| compound | space group | system | method | remark | result |
|---|---|---|---|---|---|
| W3Co2Rh | P-1 | - | r²SCAN+rVV10 | - | density of states within about 0.4 eV of the Fermi level 0.802 states/eV per atom |
| ZrNbCN | Pmm2 | - | HSE06 | - | density of states within about 0.4 eV of the Fermi level 0.266 states/eV per atom |
| Ru2Cl5I | Amm2 | neutral Cl vacancy (site 3 of 3), 32-atom cell | rVV10 | - | density of states within about 0.4 eV of the Fermi level 0.780 states/eV per atom |
| PbGeSi14C4 | P1 | - | LDA | - | density of states within about 0.4 eV of the Fermi level 0.073 states/eV per atom |
| ZrTiTe4 | P2/m | neutral Te monovacancy (V_Te) (next to 2 Ti and 1 Zr), 24-atom cell | TM | - | density of states within about 0.4 eV of the Fermi level 0.489 states/eV per atom |
| Nb2In | I4/mmm | neutral In monovacancy (V_In), 27-atom cell | HISS | - | density of states within about 0.4 eV of the Fermi level 0.548 states/eV per atom |
| La2IrGe3 | Fmmm | Pd on the Ir site (Pd_Ir), 1 in 4 | vdW-DF-cx | - | density of states within about 0.4 eV of the Fermi level 0.466 states/eV per atom |
| NbSiSe | P4/nmm | Zn substituting for Si, 1 in 8 | rVV10 | - | density of states within about 0.4 eV of the Fermi level 0.449 states/eV per atom |
| TaFePt14 | P4/mmm | neutral C at an interstitial site (C_i), 32-atom cell | r²SCAN | - | density of states within about 0.4 eV of the Fermi level 0.790 states/eV per atom; spin polarisation near the Fermi level -3.79 %; net spin moment of the cell 9.902 μB; largest spin moment on one atom 3.598 μB |
| CaCu2Si | P6_3/mmc | Pt on the Cu site (Pt_Cu), 1 in 16 | optB88-vdW | - | density of states within about 0.4 eV of the Fermi level 0.363 states/eV per atom |
| NiAs-type IrSn | P6_3/mmc | Sb on the Ir site (Sb_Ir), 5.56% Sb | OFR2 | - | density of states within about 0.4 eV of the Fermi level 0.444 states/eV per atom |
| Ta6OsRu | P4/mmm | - | LDA | - | density of states within about 0.4 eV of the Fermi level 0.564 states/eV per atom |
| Ir5Ge7 | I4mm | - | r²SCAN | - | density of states within about 0.4 eV of the Fermi level 0.375 states/eV per atom |
| Ca4AgPd3Zn2 | C2 | - | HSE06 | - | density of states within about 0.4 eV of the Fermi level 0.379 states/eV per atom; energy of mixing from Ca2Pd2Zn and Ca2Ag2Zn in the Immm structure 4.059 meV/atom |
| Nb2W2S7Te | P3m1 | Ta on the W site (Ta_W) (site 2 of 2), 1 in 6 | GFN1-xTB (tight binding) | - | density of states within about 0.4 eV of the Fermi level 0.761 states/eV per atom |
| V3PdCu | I4mm | - | r²SCAN+SOC | - | density of states within about 0.4 eV of the Fermi level 0.873 states/eV per atom |
| Ca3Pd8Au | Cm | neutral Ca monovacancy (V_Ca) (next to 3 Au, 1 Ca and 12 Pd), 36-atom cell | HSE06 | - | density of states within about 0.4 eV of the Fermi level 0.441 states/eV per atom |
| TaNbW2C3 | R3m | N on the C site (N_C) (site 3 of 3), 1 in 12 | PBEsol | - | density of states within about 0.4 eV of the Fermi level 0.447 states/eV per atom |
| WIr2Rh | Amm2 | Au substituting for Ir (site 2 of 3), 1 in 16 | HSE06 | - | density of states within about 0.4 eV of the Fermi level 0.477 states/eV per atom |
| ZrCd | P4/nmm | neutral Cd-on-Zr antisite defect (Cd_Zr), 36-atom cell | MS-B86bl | - | density of states within about 0.4 eV of the Fermi level 0.706 states/eV per atom |
| δ1-MoN | - | La on the Mo site (La_Mo), 5.56% La | PBEsol | - | density of states within about 0.4 eV of the Fermi level 0.543 states/eV per atom |
| Ir2Si | Fm-3m | - | PBEsol | - | density of states within about 0.4 eV of the Fermi level 0.792 states/eV per atom |
| AuAl7 | Fm-3m | In substituting for Al (next to 12 Al), 1 in 56 | HSE12s+SOC | doubtful | density of states within about 0.4 eV of the Fermi level 0.318 states/eV per atom |
| Pd3Au4AgSn8 | P-3m1 | - | HSE06 | - | density of states within about 0.4 eV of the Fermi level 0.296 states/eV per atom |